Calculated properties

Q: What does r2SCAN give for Mo2Ni3P3W in Amm2, orthorhombic?
A: The average distance from Mo to its 15 nearest neighbors is 2.761 Å.